PBEsol on HSE06 geometries predicts that Au on Si's site next to interstitial F in diamond cubic Si (space group Fd-3m) (charge 0, spin 1, about Cs symmetry, nucleus: Si with 4 Si at 2.36 Å, 3.71 Å from the atom with the most spin, mean of 4 alike) (remark: the ground state is unsure; the isotropic part lacks core polarization) has a ²⁹Si isotropic hyperfine coupling constant of -6.82 MHz and an anisotropic ²⁹Si hyperfine constant b (A∥ = a + 2b) of -1.27 MHz.
r2SCAN predicts that O_i defect in amorphous In-Ga-Zn oxide, cation ratio In:Ga:Zn = 2:1:3 (at a site where it rests at charge 0 as a peroxide ion, with O bonded to In at 2.09 Å, In at 2.19 Å, and O bonded to In at 2.20 Å, Zn at 2.24 Å, Fermi level at the conduction band minimum, against ½O2) (remark: a learned potential made the glass; not checked against measurements, and a related check on crystals missed; one site in one model) has a defect formation energy, q = 0 of 0.84 eV and a defect formation energy, q = -2 of -0.78 eV.
rev-vdW-DF2//r2SCAN+rVV10 gives the reaction C6H11* + H2 → C6H12 + H* at a full inhibitor layer of 3-hexyne (bound by hexyne + H* → C6H11*; 2.8 per nm²) on native copper oxide modeled as Cu₂O(100) with 5.6 bridging OH nm⁻² (in-plane cell area 1.43 nm²) (remark: r2SCAN+rVV10 missed its lab check on layers' densities and losses; the gaseous product is hardly bound there) a reaction energy from the separated reactants to the adsorbed products of 0.92 eV.
r2SCAN molecular dynamics predicts that one impact of a neutral 15 eV Ar atom on pristine Mo(110) (normal impact, in-plane distance from the aim point 0.87 Å for outermost-layer Mo and 0.84 Å for Mo at depth 2.1 Å, sample at 0 K, depths referenced to the topmost host atom, negative outward) (remark: one trajectory, not a mean) has a potential energy gain after 166.5 fs of 4.69 eV and a potential energy gain after 292.5 fs of 3.69 eV.
scalar-relativistic CCSD(T) predicts that an isolated pair of neutral Al and Co atoms (lowest electronic state found, relative to the separate atoms) (remark: not checked against measurements) has an interaction potential at an internuclear distance of 1 Å of 53.72 eV, an interaction potential at an internuclear distance of 1.2 Å of 20.39 eV, an interaction potential at an internuclear distance of 1.3 Å of 13.06 eV, an interaction potential at an internuclear distance of 1.4 Å of 8.376 eV, an interaction potential at an internuclear distance of 1.5 Å of 5.055 eV and an interaction potential at an internuclear distance of 1.6 Å of 2.409 eV.
RPBE ΔSCF on r2SCAN+rVV10 geometries gives an N atom (in C2H6N; bonded to 2 C, and to 2 W of the surface) of reacted Ta(NMe2)5 (split into C8H24N4Ta (on W) and C2H6N (on W)) on bare W(110) surface (adsorbed at an areal density of 0.88/nm²) (remark: not checked against measurements; other products may be lower) a N 1s binding energy shift relative to the average over inequivalent N atoms bonded to 2 C and Ta in gas-phase Ta(NMe2)5, with the work function of the adsorbate-free surface added of 0.85 eV.
HSE06 ΔSCF on r2SCAN geometries gives fluorine on the oxygen site adjacent to a fluorine interstitial in m-zirconia (charge 0, on the O site with 3 Zr at 2.05 to 2.16 Å, atom: Zr with 6 O at 2.05 to 2.33 Å and 2 F at 2.31 to 2.44 Å, 2.3 Å from the defect) (remark: such values missed their lab check, which had only other elements) a Zr 3d XPS chemical shift relative to the defect-free host of 0.56 eV.
PBEsol with spin-orbit coupling predicts that the SnS monolayer (SnS structure type) (after relaxation of an initially polar structure) (remark: not checked against measurements) has a valence band maximum relative to the vacuum above (at 0.80 of the way from Γ to X) of -4.455 eV and a conduction-band minimum (CBM) located 0.80 of the way from Γ to Y, measured from the upper-surface vacuum level of -3.277 eV.
r2SCAN ΔSCF on r2SCAN+rVV10 geometries gives a surface N atom (bonded to 3 Si; 3.2 Å below the surface's top heavy atom; one of 12 alike) of β-Si3N4(0001) with 6.0 Cl and 6.0 NH per nm² (remark: its lab check passed, but had no case like this) a N 1s ionization potential (IP, relative to vacuum, aligned to one experimental line) of 402.85 eV.
optB88-vdW//rev-vdW-DF2 predicts that the elementary step HN(CH₃)₂* + * → N(CH₃)₂* + H* on NiSi₂(111) with Si termination (remark: not checked against measurements) has a surface reaction energy ΔE, each adsorbate in its own cell of -0.21 eV.
rev-vdW-DF2 predicts that dissociation of adsorbed SiBrCl₂ into SiBrCl* and Cl* on Si-terminated C54 TiSi₂(111) (remark: this method missed its lab check) has a forward barrier Ea,fwd, referenced to the adsorbed reactant of 0.20 eV.
r2SCAN + T-matrix and Boltzmann transport predicts that zinc on the aluminum site in wurtzite aluminum nitride (defect charge -1, conc. 1E20 cm-3, w/o free-carrier scattering, directional avg.) (remark: this method missed its lab check on dopants that give free carriers; the defect's scattering is probably a little low) has a lattice thermal conductivity κL at 300 K including only the force-constant perturbation of the defect of 249 W/mK.
LDA on r2SCAN geometries predicts that the I3 stacking fault, also called T2, on the (0001) plane in ruthenium (space group P6₃/mmc) (remark: not checked against measurements) has a fault energy per unit area of 835 mJ/m².
r2SCAN predicts that a substitutional nitrogen atom adjacent to an oxygen interstitial in diamond-cubic germanium (+1 charge state, lattice parameters fixed at experimental values) has an avg. Bader charge (2 Ge sites, 4.1 Å from defect center) of -0.01 e, an avg. Bader charge (2 Ge sites, 4.6 Å from defect center) of -0.01 e and a Bader charge on a single Ge atom at 5.1 Å from the defect centre of -0.01 e.
HSE06 on r2SCAN geometries gives an O atom (bonded to 2 In and 1 Ga; 3.26 Å from the defect) at an O vacancy holding one H (charge +1; as H on metal; the missing O was bonded to 2 In and 1 Ga; nearest metals Ga at 1.7 Å, In at 2.1 Å, In at 2.8 Å, Ga at 3.1 Å and Ga at 3.2 Å) in a-In-Ga-O (cation ratio In:Ga = 1:1) (remark: such values missed their lab check; a learned potential made the glass) an oxygen-17 quadrupolar coupling C_Q of 5.30 MHz.
r2SCAN-D4/SMD//B3LYP-D4 gives the aqueous cleavage of the Ge-O bond of GeH2(SiH3)-OH (a cluster model of SiGe) by OH⁻ (3 extra explicit H2O, [etchant] = 1 M, associative pathway) (remark: this method missed its lab check) an activation free energy at 25 °C (largest rise from the reactants or any earlier minimum) of 32.7 kJ/mol and a log10(k_Eyring/s⁻¹) per bond at 25 °C with 1 mol/L etchant of 7.1.
B2GP-PLYP-D3(BJ)//ωB97X-D3(BJ) gives gaseous WFCl4 (name: tetrachlorofluorotungsten) (remark: not checked against measurements) an ionization energy without geometry relaxation of 8.68 eV, a first adiabatic ionization energy of 8.46 eV, an E(neutral) − E(anion) with both at the neutral equilibrium geometry of 2.82 eV, an EA_ad of 3.11 eV and a VDE of the anion of 3.38 eV.
PBEsol gives the band of the O-H stretch of weakly hydrogen-bonded OH bonded to two Al (the higher in wavenumber of 2 such; one mode per cell) at the reacting site after the step O-H* + SiMe2(NMe2)2 → O-SiMe2(NMe2)* + HNMe2 on hydroxylated α-Al2O3(0001), with 15.3 bridging OH per nm² (1.4 nm² cell) (remark: not checked against measurements; the product may have lower forms) an IR intensity per cell with the field normal to the surface of 42 km/mol.
PBEsol on HSE06 geometries gives hafnium on the indium site adjacent to an oxygen self-interstitial in IGZO (space group P2/m) (row-ordered Ga/Zn, charge state 0, S = 1/2, at the In site coordinated by 6 O (average distance 2.19 Å), approximately Cs symmetry) (remark: this charge is never the stable one) a total spin population on the Ga atoms of 0.00 electrons, a total spin population on the Hf atoms of -0.01 electrons, a total spin population on the In atoms of 0.00 electrons, a total spin population on the O atoms of 1.01 electrons and a total spin population on the Zn atoms of 0.01 electrons.
r2SCAN on r2SCAN+rVV10 geometries predicts that a surface O atom (bonded to 2 Ti, and to Mo of the adsorbate; level with the adsorbate-free surface's top heavy atom) beside intact adsorbed MoO2Cl2 on clean (101) face of TiO₂ in the anatase structure (adsorbed at an areal density of 0.86/nm²) (remark: partly dissociated, with a bond stretched by over 18%) has a Bader charge on O in the ground state of -1.15 e and an O Bader charge (core-hole state, incl. hole charge) of -0.75 e.
r2SCAN+rVV10 gives the removal of one surface atom as AlBr3(g) on NiAl(110) surface carrying 13.0 adsorbed bromine atoms per nm², with no adsorbates beforehand (0.92 nm² slab cell) (remark: not checked against measurements; a rebuilt layer, which a real surface needn't reach; an upper bound) a ΔE_removal at the most favorable site found, with any ligands drawn from the surface of 0.97 eV.
r2SCAN predicts that zirconium on the indium site in bixbyite indium oxide (space group Ia3̄) (24d site, 6-fold O coordination, mean distance 2.19 Å) has a Bader charge of the Zr atom in charge state +1 of 2.67 e.
HSE06+D3(BJ) predicts that S on O's site near the interface of amorphous Al2O3 on monolayer MoS2 (a-Al₂O₃ side, 1.0 Å from interface 1, site with 3 Al nearest neighbors) (remark: one site in one model) has a M_tot (spin) for charge state 0 of 0.00 μ_B, a nearest-neighbour distance of the S atom (S–Al), q = 0 of 2.226 Å and a net atomic charge on the S atom from IAO population analysis, charge state 0 of -0.50 e.
ωB97M-V//ωB97X-D3(BJ) gives gaseous ZrCpF2⁻ (singlet, anion of: (cyclopentadienyl)difluorozirconium) an electronic energy of the triplet state with respect to the singlet state of 0.30 eV.
r2SCAN-D4//ωB97X-D3(BJ) predicts that the gas-phase dissociative electron attachment e⁻ + SiHMe(OEt) → SiHMe⁻ + OEt (remark: not checked against measurements; a structure keeps a stray imaginary mode) has a 0 K thermochemical limit for the reaction of 2.89 eV.
PBEsol gives pseudomorphic Fe/W(100) (remark: the same calculation in r2SCAN+rVV10 missed its lab check on wetting) an energy per atom to add ML 1, referenced to strain-free bulk metal (negative if wetting) of -0.62 eV, a layer 2 addition energy per atom, relative to the equilibrium bulk metal of 0.15 eV, a layer 3 addition energy per atom, relative to the equilibrium bulk metal of 0.18 eV, a Δγ for the first monolayer, bulk-metal reference of -1.00 J m⁻², an Eb(1 ML) = (E_slab + N E_atom − EML/slab)/N of 6.28 eV and a first-monolayer subsurface energy relative to the surface overlayer, per atom (negative if burial is favoured) of 0.89 eV.
r2SCAN+rVV10 predicts that polar orthorhombic (Pca21) Hf₀.₅Zr₀.₅O₂ with In on 18.8% of the cation sites and compensating vacancies on 4.69% of the O sites (stress-free cell, one SQS of composition Hf₁₃Zr₁₃In₆O₆₁, uniform +P to -P reversal, polar ↔ spacer layers) (remark: the polar phase is strongly distorted; a more distorted form of the stress-free polar phase is lower) has a volume per cation site (TS) of 34.05 Å^3 and a calculated VBM–CBM gap (at the transition state) of 3.55 eV.
r2SCAN+rVV10 predicts that wurtzite GaN, 180° domain wall, (112̄0) wall plane (armchair IDB, +2% biaxial strain in the c-plane) (remark: not checked against measurements; small changes of the gap are unreliable) has a calculated VBM–CBM gap (of a single domain, on the supercell's k-mesh) of 2.12 eV, a calculated VBM–CBM gap (with the walls, on the supercell's k-mesh) of 2.09 eV, a VBM shift relative to a single domain of 0.05 eV and a conduction band offset relative to a single domain of 0.02 eV.
PBEsol + Boltzmann transport with a constant mean free path gives ZrCuGe (zirconium copper germanide) (space group Pnma) (r²SCAN geometry, b < a < c setting) (remark: the same calculation in r2SCAN missed its lab check) an apparent Hall density at T = 295 K based on the magnitude of the average RH of 2.24 ×10²² cm⁻³ and a Hall mobility μH at 295 K per nanometer of mean free path of 1.40 cm²/(V s).
harmonic transition-state theory on optB88-vdW//rev-vdW-DF2 predicts that the CH₂CHCH₂O + O → CH₂CHCHO + OH reaction with all species adsorbed on Rh(111) (remark: the same calculation in rev-vdW-DF2 missed its lab check on barriers) has a log10(kf/s⁻¹) at 200 °C, per site at unit coverages of 1.3, a log10(kf/s⁻¹) at 300 °C, per site at unit coverages of 3.4, a log10(kf/s⁻¹) at 400 °C, per site at unit coverages of 4.9 and a common logarithm of the rate constant of the back reaction in s⁻¹ per site, at 300 °C and unit coverages of -0.1.
one-shot HSE06 on r2SCAN+rVV10 orbitals and geometries gives an isolated slab with 6 metal-atom layers built from bulk P42/nmc ZrO₂ in the (101) orientation (indexed on a 3.6 × 3.6 × 5.2 Å cell, bare, doped with 1 Ti for Zr per 45 Å² cell, dopants in the outermost cation layer) (remark: not checked against measurements; the k-mesh can miss a band edge) an ionization energy of the surface near the dopants of 7.78 eV, an ionization energy I of the face farther from the dopants of 7.89 eV, an electron affinity (EA) at the face closest to the dopants of 2.59 eV, an electron affinity Eea of the film face away from the dopants of 2.70 eV and a calculated VBM–CBM gap (counting any surface states) of 5.20 eV.
LAK on r2SCAN geometries predicts that an In atom (bonded to 5 O; 2.91 Å from the defect) at an O vacancy (charge +2; the missing O was bonded to 1 In and 2 Ga; nearest metals Ga at 2.1 Å, Ga at 2.3 Å, Ga at 2.5 Å, In at 2.9 Å and Ga at 2.9 Å) in amorphous In-Ga-Zn oxide (In:Ga:Zn = 1:4:1) (remark: such values missed their lab check, which had only other elements; a learned potential made the glass) has a ¹¹⁵In C_Q of -152 MHz.